We ran GGA-PBEsol on CdZnSe2 (P3m1) and found that its mean atomic volume is 25.2 A^3/atom.
When CrTi3ZrN5 (I4mm) is calculated with DFT-LDA (remark: doubtful: it includes the strain energy of another functional's geometry), the E<sub>form</sub> is -2.07 eV per atom.
We ran vdW-DF-cx on ThB<sub>12</sub> (thorium dodecaboride) (Fm-3m, no. 225) (at 10 GPa) and found that its mean atomic volume is 8.1 A^3/atom.
We ran GGA-PBE on a 2D form of HgZnBr<sub>4</sub> (+2.4% biaxial strain in its plane) and found that its ionization potential is 7.07 eV.